[DFT (r2SCAN)] NaAgBe2F6 (C2/c, No. 15): shortest Be–F bond length = 1.51 Å, shortest Na–F bond length = 2.24 Å, shortest Ag–F bond length = 2.39 Å
[r²SCAN+rVV10 shifted to the HSE06 gap] C12H10FN3O (P2_1, No. 4): n at 589 nm along the indicatrix axis 4° from the crystallographic c axis = 1.84, refractive index at 589 nm nearly normal to the bc plane = 2.15, refractive index along the b axis at 589 nm = 2.22
[DFT (r2SCAN)] NaLi3SiO4 (I4_1/a, No. 88): shortest Si–O bond length = 1.63 Å, shortest Li–O bond length = 1.84 Å, shortest Na–O bond length = 2.41 Å
[r²SCAN+rVV10] K2TlInI4 (P2/m, No. 10): theoretical smallest same-k valence-to-conduction gap with SOC = 2.67 eV